Computed values

Formula, System, Theory, Silicon-silicon distance at the transition state for the bond the reaction forms [angstrom], Saddle-point distance R(N···Si) of the bond formed in the reaction [angstrom], Saddle-point distance R(Si···N) of the bond broken in the reaction [angstrom]
"bare Si(100) surface, p(2×2) buckled-dimer reconstruction", "reaction SiMe3(NHSiMe3) → SiMe3* + NHSiMe3* (dissociative adsorption), simulation cell of area 1.18 nm²", r2SCAN+rVV10, 2.89, 1.89, 2.06